Computed values

| Formula | Symmetry | Case | Functional | Result |
|---|---|---|---|---|
| FeB-type HfSi | Pnma | - | hybrid DFT (HSE06) | calculated E_gap with SO coupling 0.00 eV |
| Ti2NiIr2CuGa2 | P-4m2 | - | DFT (r2SCAN) | main component Vzz of the EFG tensor at Ti -0.19 ×10²¹ V/m²; ηQ(Ti) 0.42; magnitude of e²qQ/h at the Ti site 1.12 MHz; max. NQR freq. (Ti) 0.236 MHz; main component Vzz of the EFG tensor at Ni -0.17 ×10²¹ V/m²; ηQ(Ni) 0.31 |
| Sr2TbCu2GaO7 | Ima2 | - | DFT (r2SCAN) | splitting between the top valence band and the next same-spin band 0.00 eV |
| Rb2IrBr2Cl4 | I4/mmm | - | hybrid DFT (HSE06) | calculated bandgap energy 0.76 eV |
| Pd6InGe | P4/mmm | - | DFT (r2SCAN) | resistivity–mean free path product along the worst axis 14.3 ×10⁻¹⁶ Ω m² |
| Ho2Mo3Si4 | P21/c | - | DFT (r2SCAN) | shear modulus 107 GPa; modulus of elasticity in tension 265 GPa; Poisson's ratio (μ) 0.24; density 8.13 g/cm3; K 168 GPa; universal anisotropy factor AU 0.08 |
| SnGeO3 | P21/c | 119Sn Mössbauer spectroscopy | r²SCAN+rVV10 | Sn Mössbauer isomer shift with respect to CaSnO3 or SnO2 3.22 mm/s; ΔEQ(Sn) 1.84 mm/s; main component Vzz of the EFG tensor at Sn -21.2 ×10²¹ V/m²; ηQ(Sn) 0.52 |
| Ti3Rh4Zn | R-3m | - | DFT (r2SCAN) | absorption cross section per unit volume of a small sphere in water from 400 to 700 nm 8.0 μm²/μm³; absorption cross section per unit volume of a small sphere in water from 700 to 1350 nm 5.4 μm²/μm³ |
| Li2SrSiTe4 | I-42m | - | hybrid DFT (HSE06) | calculated direct gap Eg^dir 1.26 eV; calculated E_gap with SO coupling 1.23 eV; calculated direct band gap with SOC 1.23 eV |
| V3Mo3Al2 | R32 | - | DFT (r2SCAN) | formation energy from the elements -0.26 eV per atom |
| K2ZrRe2N6 | C2/m | - | DFT (r2SCAN) | calculated bandgap energy 0.75 eV |
| Sr2Ti2Sb2OF2 | I4/mmm | - | DFT (r2SCAN) | main component Vzz of the EFG tensor at O -1.98 ×10²¹ V/m²; ηQ(O) 0.36; magnitude of e²qQ/h at the O site 1.23 MHz; max. NQR freq. (O) 0.359 MHz; main component Vzz of the EFG tensor at F 0.65 ×10²¹ V/m²; ηQ(F) 0.13 |